formula, symmetry, case, theory, remark, result
monoclinic Hf2 Mo3 Si4, No. 14, -, PET-OMAD-S (machine-learned potential), -, frequency of the lowest Γ-point optical mode (negative values denote imaginary frequencies) 92.10 cm-1
Co2PtNiCu4, P3m1, "(11-20) surface, 3.8 Å film", optB88-vdW, -, magnetic moment 0.54 μB/atom
chalcopyrite AgAlS₂, -, "Ir on the Al site, 1 in every 8 substituted", TASK, -, total spin moment ms of the cell 2.007 μB; largest local spin magnetic moment μ_spin 1.217 μB
orthorhombic Al1 Fe1 Mn1 Zn1, No. 47, -, DFT-HSE06, -, calculated band gap 0.00 eV
pinchite (Hg₅O₄Cl₂), -, "S on the O site, 1 in every 16 substituted", TM, doubtful: it includes the strain energy of another functional's geometry, substitution energy E_sub 0.64 eV
CsKZn2As2, P-3m1, "(11-20) surface, 10.5 Å film", DFT (LDA), -, electron affinity (EA) 2.96 eV
cubic Fe4 Mo1 Ta1, No. 216, "neutral Fe-on-Ta antisite, 24-atom supercell", DFT-PBEsol, -, average outward movement of the atoms coordinating the defect site -0.046 Å; maximum host-atom displacement 0.152 Å
orthorhombic Al1 Ti2 (001), No. 62, 12.6 Å thin film, DFT-PBEsol, -, specific surface energy 2.05 J m-2